First-principles data

phosphorus-doped oxide (PSG) with 1 P per 8 Si (Si32P4O74 cell), reaction P-O + HBr → P-Br + H-O of one molecule with one P-O bond, at one 1.58 Å bond picked for a low transition state and for a low product, with the attacked P bonded to 4 O, and the leaving O to 1 P and 1 Si at an angle of 143° to the bond, with the molecule beside it, before it reacts by r2SCAN+rVV10 (remark: the glass is a bond-switching model) -> Bader charge of the attacked P 3.80 e, Bader charge of the leaving O -1.60 e, Bader charge of the molecule's Br -0.50 e, Bader charge of the transferred H 0.45 e
borophosphosilicate glass with three B and two P to 14 Si (modelled as Si28B6P4O75), reaction P-O + CH3OH → P-OCH3 + H-O of one molecule with one P-O bond, at one 1.56 Å bond picked for a low transition state, with the attacked P bonded to 4 O, and the leaving O to 1 P and 1 Si at an angle of 147° to the bond, with the molecule beside it, before it reacts by r2SCAN+rVV10 (remark: the glass is a bond-switching model) -> Bader charge of the attacked P 3.77 e, Bader charge of the leaving O -1.61 e, Bader charge of the molecule's O -1.17 e, Bader charge of the transferred H 0.61 e